* HfZrO4 (Pc), Y on Hf's site next to a vacancy of O, polar orthorhombic phase, Hf and Zr in alternate (001) planes, charge +1, on the O site with 2 Hf at 2.04 to 2.13 Å and 1 Zr at 2.17 Å: r²SCAN (remark: such values missed their lab check, which had only other elements) initial-state Hf 4f binding-energy shift from the perfect crystal (one atom 3.1 Å from the defect's centre) 0.09 eV, initial-state Zr 3d binding-energy shift from the perfect crystal (one atom 3.1 Å from the defect's centre) 0.17 eV, initial-state Zr 3d binding-energy shift from the perfect crystal (one atom 3.9 Å from the defect's centre) 0.31 eV, initial-state Zr 3d binding-energy shift from the perfect crystal (one atom 5.4 Å from the defect's centre) 0.41 eV